{"compound": "Ni(ClO4)2", "space_group": "R-3", "method": "r2SCAN+rVV10", "B/G ratio": 1.07, "vl [km/s]": 4.30, "shear sound velocity [km/s]": 2.77, "average sound speed v_avg [km/s]": 3.04, "θD [K]": 393, "κ_min [W/(m·K)]": 1.0}
{"compound": "Y3P2Se", "space_group": "P-3m1, trigonal", "method": "r2SCAN", "remark": "metallic, and in good metals electrons carry most of the heat", "B/G ratio": 1.45, "vl [km/s]": 5.87, "shear sound velocity [km/s]": 3.52, "average sound speed v_avg [km/s]": 3.89, "θD [K]": 406, "κ_min [W/(m·K)]": 0.88}
{"compound": "braggite PdPt3S4", "method": "r2SCAN", "B/G ratio": 3.09, "vl [km/s]": 4.73, "shear sound velocity [km/s]": 2.25, "average sound speed v_avg [km/s]": 2.53, "θD [K]": 292, "κ_min [W/(m·K)]": 0.77}
{"compound": "ZrMoAl", "space_group": "Imma", "method": "r2SCAN", "remark": "metallic, and in good metals electrons carry most of the heat", "B/G ratio": 2.10, "vl [km/s]": 6.17, "shear sound velocity [km/s]": 3.33, "average sound speed v_avg [km/s]": 3.72, "θD [K]": 423, "κ_min [W/(m·K)]": 1.0}
{"compound": "HfZr2Ga2", "space_group": "P4/mbm, tetragonal", "method": "r2SCAN", "remark": "metallic, and in good metals electrons carry most of the heat", "B/G ratio": 1.64, "vl [km/s]": 5.11, "shear sound velocity [km/s]": 2.96, "average sound speed v_avg [km/s]": 3.29, "θD [K]": 363, "κ_min [W/(m·K)]": 0.84}
{"compound": "Ca3Si9B36C", "space_group": "R3m, rhombohedral", "method": "r2SCAN", "B/G ratio": 1.08, "vl [km/s]": 12.0, "shear sound velocity [km/s]": 7.72, "average sound speed v_avg [km/s]": 8.47, "θD [K]": 1169, "κ_min [W/(m·K)]": 3.3}
{"compound": "Sr6NiRu2O12", "space_group": "C2/m, monoclinic", "method": "r2SCAN+U", "B/G ratio": 1.83, "vl [km/s]": 6.22, "shear sound velocity [km/s]": 3.50, "average sound speed v_avg [km/s]": 3.89, "θD [K]": 484, "κ_min [W/(m·K)]": 1.3}
{"compound": "pyrochlore Pt2In2O7", "method": "r2SCAN", "B/G ratio": 2.02, "vl [km/s]": 6.15, "shear sound velocity [km/s]": 3.36, "average sound speed v_avg [km/s]": 3.75, "θD [K]": 497, "κ_min [W/(m·K)]": 1.4}
{"compound": "Ba2Cd2Sb3", "space_group": "C2/m, monoclinic", "method": "r2SCAN+rVV10", "B/G ratio": 1.66, "vl [km/s]": 3.41, "shear sound velocity [km/s]": 1.97, "average sound speed v_avg [km/s]": 2.19, "θD [K]": 202, "κ_min [W/(m·K)]": 0.39}
{"compound": "LiO2", "space_group": "Pbca, orthorhombic", "method": "r2SCAN", "B/G ratio": 2.08, "vl [km/s]": 6.40, "shear sound velocity [km/s]": 3.47, "average sound speed v_avg [km/s]": 3.87, "θD [K]": 546, "κ_min [W/(m·K)]": 1.7}
{"compound": "Na3GaB4O9", "space_group": "P2_1/m, monoclinic", "method": "r2SCAN", "B/G ratio": 1.83, "vl [km/s]": 6.02, "shear sound velocity [km/s]": 3.38, "average sound speed v_avg [km/s]": 3.76, "θD [K]": 509, "κ_min [W/(m·K)]": 1.5}
{"compound": "YAuBi2", "space_group": "P4/nmm, tetragonal", "method": "r2SCAN+rVV10", "remark": "metallic, and in good metals electrons carry most of the heat", "B/G ratio": 3.32, "vl [km/s]": 2.99, "shear sound velocity [km/s]": 1.39, "average sound speed v_avg [km/s]": 1.56, "θD [K]": 158, "κ_min [W/(m·K)]": 0.37}
{"compound": "ordered YIn0.5Al0.5", "space_group": "P4/mmm, tetragonal", "method": "r2SCAN", "remark": "metallic, and in good metals electrons carry most of the heat", "B/G ratio": 2.17, "vl [km/s]": 4.40, "shear sound velocity [km/s]": 2.35, "average sound speed v_avg [km/s]": 2.63, "θD [K]": 268, "κ_min [W/(m·K)]": 0.59}
{"compound": "Ni2Rh3O8", "space_group": "C2/m, monoclinic", "method": "r2SCAN+U", "remark": "metallic, and in good metals electrons carry most of the heat", "B/G ratio": 2.29, "vl [km/s]": 5.90, "shear sound velocity [km/s]": 3.10, "average sound speed v_avg [km/s]": 3.46, "θD [K]": 466, "κ_min [W/(m·K)]": 1.4}
{"compound": "YNi9Si3", "space_group": "C2/m, monoclinic", "method": "r2SCAN", "remark": "metallic, and in good metals electrons carry most of the heat", "B/G ratio": 2.31, "vl [km/s]": 6.37, "shear sound velocity [km/s]": 3.34, "average sound speed v_avg [km/s]": 3.73, "θD [K]": 488, "κ_min [W/(m·K)]": 1.4}
{"compound": "La2CrSbO7", "space_group": "Imma, orthorhombic", "method": "r2SCAN+U", "B/G ratio": 1.95, "vl [km/s]": 6.79, "shear sound velocity [km/s]": 3.75, "average sound speed v_avg [km/s]": 4.18, "θD [K]": 525, "κ_min [W/(m·K)]": 1.4}
{"compound": "BiAlO3", "space_group": "R-3", "method": "r2SCAN+rVV10", "B/G ratio": 1.38, "vl [km/s]": 3.85, "shear sound velocity [km/s]": 2.33, "average sound speed v_avg [km/s]": 2.58, "θD [K]": 318, "κ_min [W/(m·K)]": 0.81}
{"compound": "W8Ru", "space_group": "I4/mmm, tetragonal", "method": "r2SCAN", "remark": "metallic, and in good metals electrons carry most of the heat", "B/G ratio": 2.21, "vl [km/s]": 5.24, "shear sound velocity [km/s]": 2.79, "average sound speed v_avg [km/s]": 3.11, "θD [K]": 370, "κ_min [W/(m·K)]": 0.96}
{"compound": "Zr5Ti", "space_group": "Amm2, orthorhombic", "method": "r2SCAN", "remark": "metallic, and in good metals electrons carry most of the heat", "B/G ratio": 2.35, "vl [km/s]": 4.95, "shear sound velocity [km/s]": 2.58, "average sound speed v_avg [km/s]": 2.89, "θD [K]": 304, "κ_min [W/(m·K)]": 0.71}
{"compound": "Cu2ZnSnSe3S", "space_group": "Cm, monoclinic", "method": "r2SCAN", "B/G ratio": 2.41, "vl [km/s]": 4.39, "shear sound velocity [km/s]": 2.27, "average sound speed v_avg [km/s]": 2.54, "θD [K]": 269, "κ_min [W/(m·K)]": 0.63}
{"compound": "CaAu3Ge", "space_group": "P4/nmm", "method": "r2SCAN", "remark": "metallic, and in good metals electrons carry most of the heat", "B/G ratio": 4.14, "vl [km/s]": 3.20, "shear sound velocity [km/s]": 1.37, "average sound speed v_avg [km/s]": 1.55, "θD [K]": 167, "κ_min [W/(m·K)]": 0.43}
{"compound": "Y3ZnGa3", "space_group": "C2/m, monoclinic", "method": "r2SCAN", "remark": "metallic, and in good metals electrons carry most of the heat", "B/G ratio": 1.41, "vl [km/s]": 5.03, "shear sound velocity [km/s]": 3.04, "average sound speed v_avg [km/s]": 3.36, "θD [K]": 357, "κ_min [W/(m·K)]": 0.79}
{"compound": "ZnInGaTe2Se2", "space_group": "P1, triclinic", "method": "r2SCAN+rVV10", "B/G ratio": 1.80, "vl [km/s]": 3.42, "shear sound velocity [km/s]": 1.93, "average sound speed v_avg [km/s]": 2.15, "θD [K]": 209, "κ_min [W/(m·K)]": 0.43}
{"compound": "Sc6Ge2Te3Se", "space_group": "C2/m, monoclinic", "method": "r2SCAN", "remark": "metallic, and in good metals electrons carry most of the heat", "B/G ratio": 1.54, "vl [km/s]": 5.13, "shear sound velocity [km/s]": 3.03, "average sound speed v_avg [km/s]": 3.36, "θD [K]": 350, "κ_min [W/(m·K)]": 0.77}
{"compound": "Ca3Zn4Ga2", "space_group": "C2/m, monoclinic", "method": "r2SCAN", "remark": "metallic, and in good metals electrons carry most of the heat", "B/G ratio": 1.36, "vl [km/s]": 4.56, "shear sound velocity [km/s]": 2.78, "average sound speed v_avg [km/s]": 3.07, "θD [K]": 331, "κ_min [W/(m·K)]": 0.74}
{"compound": "C10H2N4O8Pb3", "space_group": "C2/c", "method": "r2SCAN+rVV10", "B/G ratio": 1.89, "vl [km/s]": 3.05, "shear sound velocity [km/s]": 1.70, "average sound speed v_avg [km/s]": 1.89, "θD [K]": 240, "κ_min [W/(m·K)]": 0.65}
{"compound": "Fr2NaScF6", "space_group": "Fm-3m, cubic", "method": "r2SCAN", "B/G ratio": 2.21, "vl [km/s]": 3.28, "shear sound velocity [km/s]": 1.74, "average sound speed v_avg [km/s]": 1.95, "θD [K]": 221, "κ_min [W/(m·K)]": 0.55}
{"compound": "Ca3SbP", "space_group": "Pmmn, orthorhombic", "method": "r2SCAN+rVV10", "B/G ratio": 1.57, "vl [km/s]": 5.16, "shear sound velocity [km/s]": 3.03, "average sound speed v_avg [km/s]": 3.36, "θD [K]": 327, "κ_min [W/(m·K)]": 0.67}
{"compound": "Tl2PbZrSe4", "space_group": "C2/c, monoclinic", "method": "r2SCAN+rVV10", "B/G ratio": 1.85, "vl [km/s]": 3.16, "shear sound velocity [km/s]": 1.77, "average sound speed v_avg [km/s]": 1.97, "θD [K]": 193, "κ_min [W/(m·K)]": 0.40}
{"compound": "CaSn5Se6", "space_group": "C2/m, monoclinic", "method": "r2SCAN+rVV10", "B/G ratio": 1.77, "vl [km/s]": 4.09, "shear sound velocity [km/s]": 2.32, "average sound speed v_avg [km/s]": 2.58, "θD [K]": 257, "κ_min [W/(m·K)]": 0.54}
{"compound": "Fe6NiPt", "space_group": "Cmmm, orthorhombic", "method": "r2SCAN", "remark": "metallic, and in good metals electrons carry most of the heat", "B/G ratio": 2.62, "vl [km/s]": 5.39, "shear sound velocity [km/s]": 2.71, "average sound speed v_avg [km/s]": 3.04, "θD [K]": 392, "κ_min [W/(m·K)]": 1.1}
{"compound": "Dy3CuSiSe7", "space_group": "P6_3, hexagonal", "method": "r2SCAN", "B/G ratio": 2.05, "vl [km/s]": 3.84, "shear sound velocity [km/s]": 2.09, "average sound speed v_avg [km/s]": 2.33, "θD [K]": 244, "κ_min [W/(m·K)]": 0.55}